## clean C54-TiSi₂(001), surface Ti atom (bonded to 7 Si, and to C and Co of the adsorbate; 0.1 Å below the adsorbate-free surface's top heavy atom) beside intact adsorbed CoCp(CO)2, surface concentration Γ = 0.64 nm⁻²
RPBE ΔSCF on r2SCAN+rVV10 geometries results
remark: its lab check passed, but had no case like this; the thin slab distorts; the surface is metastable, as it has a lower form; at best metastable, as a reacted form is lower; a bond of the surface opens
core-level Ti 2p3/2 binding-energy shift (relative to the substrate's own line): 0.49 eV

## pristine TiN (100) facet, surface Ti atom (bonded to 5 N, and to Cl of the adsorbate; 0.1 Å below the adsorbate-free surface's top heavy atom; one of 3 alike) beside the adsorbed product of the step HfCl4 → HfCl3* + Cl*, surface concentration Γ = 0.86 nm⁻²
PBEsol ΔSCF on r2SCAN+rVV10 geometries results
remark: its lab check passed, but had no case like this; the program warned about the relaxation's electronic state; the product may have lower forms
core-level Ti 2p3/2 binding-energy shift (relative to the substrate's own line): 0.00 eV